Computed values

tetragonal Ga₅AlAs₆ in P-4m2, at 6 GPa; MS2; harmonic mean of the directional hole effective masses: 0.180 mₑ
β-Ge₃N₄ in P6₃/m, +2% biaxial strain in the (0001) plane; r²SCAN+D3(BJ) (remark: doubtful); harmonic mean of the directional hole effective masses: 2.984 mₑ
monoclinic ordered Hg₀.₁₂₅Zn₀.₈₇₅Se₀.₁₂₅Te₀.₈₇₅ in Pm, +2% uniaxial strain along [001]; GGA-PBE; harmonic mean of the directional hole effective masses: 0.161 mₑ; E(ε) − E(0): 2.611 meV atom⁻¹; uniaxial stress (+ tensile, − compressive): 1.478 GPa
orthorhombic KCuAgI₃ in Pmm2; PBE+D3; harmonic mean of the directional hole effective masses: 1.647 mₑ; G_Hill: 5.22 GPa; aggregate Young's modulus Y (VRH): 14.58 GPa
Hf3GeO8 in Pmm2; GGA-PBE (remark: doubtful); harmonic mean of the directional hole effective masses: 2.262 mₑ
BaSrHfSnO6 in Pmmm; r2SCAN meta-GGA (remark: doubtful); harmonic mean of the directional hole effective masses: 1.199 mₑ
cubic BaTiO₃ in Pm-3m, +5.4% shear strain between [001] and [110]; WC (remark: doubtful); harmonic mean of the directional hole effective masses: 1.191 mₑ
AlB7N8 in Imm2, at 4 GPa; GFN1-xTB (tight binding) (remark: doubtful: the gap is so narrow that the bands may be inverted); harmonic mean of the directional hole effective masses: 1.506 mₑ
tetragonal YInAlN₃ in I4mm; GGA-PBE; harmonic mean of the directional hole effective masses: 0.307 mₑ
orthorhombic GaAlO₃ in Pmn2₁, -1% biaxial strain in the (001) plane; GGA-PBE (remark: doubtful); harmonic mean of the directional hole effective masses: 2.734 mₑ
K2TlScBr6 in Fm-3m; GGA-PBEsol; harmonic mean of the directional hole effective masses: 0.583 mₑ
rhombohedral ordered Mg₀.₅Zn₀.₅O in R3m, at 8 GPa; GGA-PBE; harmonic mean of the directional hole effective masses: 0.785 mₑ